DFT results

Calculations on the (100) face of LiSbF2Br2 (Pmn21) (5.9 Å thick layer) with DFT-PBEsol yield an ionization potential (IP) of 6.04 eV.
With DFT-PBEsol, we obtain for the (11-20) face of WZ GaAs (4.0 Å thick layer) an ionization potential (IP) of 5.50 eV. Experimentally, GaAs (F-43m) has an ionisation energy of 5.56 eV.
Calculations on the (11-20) face of rhombohedral perovskite AlLaO3 (5.4 Å thick layer) with DFT-PBEsol yield an ionization potential (IP) of 5.87 eV.
Calculations on the (010) face of ordered GeS0.5Te0.5 (Cm) (8.1 Å thick layer) with DFT (LDA) yield an ionization potential (IP) of 5.17 eV.
Calculations on the (11-20) face of Zn2CdO3 (P3m1) (8.4 Å thick layer) with PBEsol+D3 yield an ionization potential (IP) of 5.72 eV.
With PBE+D3, we obtain for the (010) surface of Te2GeO6 (P21/c) (13.8 Å film) an ionization potential (IP) of 6.44 eV.
With PBEsol+D3(BJ), we obtain for the (100) surface of stishovite (SiO2) (P42/mnm) (8.4 Å film) an ionization potential (IP) of 8.66 eV. Measurements on SiO2 (amorphous) find an ionisation energy of 9.4 eV.
Calculations on the (010) face of NbLaBa2O6 (C2/m) (9.1 Å thick layer) with DFT-PBEsol yield an ionization potential (IP) of 5.01 eV.
Calculations on the (110) surface of beta-HgS (F-43m) (10.4 Å film) with LAK yield an ionization potential (IP) of 5.85 eV. In the lab, HgS (phase not stated) shows an ionisation energy of 5.9 eV (photoelectric threshold).
With HSE06@PBE, we obtain for the (11-20) face of CdSrF4 (R-3m) (5.9 Å thick layer) an ionization potential (IP) of 8.18 eV.
Calculations on the (010) face of Ge2Sc2Se2Te3 (Cm) (8.5 Å thick layer) with DFT-PBE yield an ionization potential (IP) of 4.67 eV.
Calculations on a sheet of r-BN (R3m) (2 layers) with DFT (LDA) (remark: doubtful) yield an ionization potential (IP) of 6.14 eV.
Calculations on the (100) face of Al2GaSb2As (Imm2) (4.3 Å thick layer) with HSE06@PBE yield an ionization potential (IP) of 5.58 eV.
With DFT-PBE, we obtain for the (110) face of zinc blende Sn0.5Ge0.5 (4.3 Å layer with hydrogen surface passivation) an ionization potential (IP) of 4.90 eV.
Calculations on the (11-20) face of w-InN (7.0 Å thick layer) with hybrid DFT (HSE06) yield an ionization potential (IP) of 5.81 eV.
Calculations on a neutral Te vacancy (next to 3 Ge and 3 Sb) in a sheet of GeSb2SeTe3 (28-atom cell) with DFT-PBEsol (remark: doubtful) yield an ionization potential (IP) of 5.80 eV.
With PBEsol+D4, we obtain for a (10-10) film of MgTe (about 7 Å thick, with Se for the outermost Te) an ionization potential (IP) of 5.61 eV.
With DFT-PBE, we obtain for the (11-20) face of GaInPSb (R3m) (6.4 Å thick layer) an ionization potential (IP) of 4.88 eV.
Calculations on a 2D form of Ga3In3SeS2Te3 with PBEsol+D3(BJ) (remark: doubtful) yield an ionization potential (IP) of 4.62 eV.
With DFT (LDA), we obtain for the (11-20) face of AlGaNAs (P3m1) (7.0 Å thick layer) an ionization potential (IP) of 4.97 eV.
With r²SCAN+rVV10, we obtain for a 2D form of TiHf2Se6 (C2/m) (2 layers thick) an ionization potential (IP) of 5.69 eV.
Calculations on the (010) face of ordered Si0.5Sn0.5 (Imm2) (11.1 Å layer with hydrogen surface passivation) with DFT (r2SCAN) yield an ionization potential (IP) of 4.72 eV.
With LDA+U, we obtain for a sheet of GeCrTe3 (R-3) (1 layer) an ionization potential (IP) of 5.07 eV.
With vdW-DF, we obtain for a 2D form of SnSb2Te4 an ionization potential (IP) of 4.99 eV.
Calculations on the (010) surface of Bi2Sb2S3Te3 (Cm) (6.2 Å film) with DFT-PBEsol (remark: doubtful: the cell's symmetry or starting geometry may have kept it from a lower structure) yield an ionization potential (IP) of 4.91 eV.
Calculations on the (11-20) surface of wurtzite BP (P63mc) (14.4 Å film) with HSE06@PBE yield an ionization potential (IP) of 5.58 eV.
With PBE+D3, we obtain for a sheet of 4H-SnS2 (P63mc) (2 layers) an ionization potential (IP) of 6.71 eV. In the lab, SnS2 (P-3m1) shows an ionisation energy of 6.44 eV (single crystal, 300 K, slight surface contamination, possible band bending, XPS).
Calculations on the (0001) surface of akimotoite (MgSiO3) (R-3) (18.3 Å film) with HSE06@PBE yield an ionization potential (IP) of 6.29 eV.
With DFT-PBE, we obtain for a sheet of Ge3Si3P4As2 (remark: doubtful) an ionization potential (IP) of 5.48 eV.
With HSE06@PBE, we obtain for the (11-20) face of ordered Cd0.5Zn0.5S (R3m) (7.9 Å thick layer) an ionization potential (IP) of 6.78 eV.
Calculations on the (111) face of TeS3 (Im-3m) (9.6 Å thick layer) with RPBE yield an ionization potential (IP) of 5.49 eV.
With RPBE, we obtain for a 2D form of alpha-MoO3 (Pnma) (1 monolayer) an ionization potential (IP) of 8.13 eV. In experiments on MoO3 (Pnma), the ionisation energy is 9.5 eV.